Simulation summary

θ-Al2O3, aluminum–oxygen divacancy (Vac_Al–Vac_O), charge -2, spin 1/2, on the Al site with 4 O at a mean 1.77 Å and the O site with 3 Al at a mean 1.83 Å, about Cs symmetry, nucleus: Al with 6 O at 1.81 to 2.08 Å, part of the defect, 7.49 Å from the atom with the most spin | PBEsol on HSE06 geometries (remark: the isotropic part lacks core polarization) | isotropic ²⁷Al HFCC: 0.83 MHz | axial hyperfine coupling constant b of ²⁷Al with A∥ = a + 2b: 0.05 MHz
w-AlN, nitrogen vacancy defect (Vac_N), charge 0, spin 1/2, about Cs symmetry, nucleus: Al with 4 N at 1.88 to 1.90 Å, 5.89 Å from the atom with the most spin, mean of 2 alike | PBEsol on HSE06 geometries (remark: the isotropic part lacks core polarization) | isotropic ²⁷Al HFCC: 10.5 MHz | axial hyperfine coupling constant b of ²⁷Al with A∥ = a + 2b: 1.08 MHz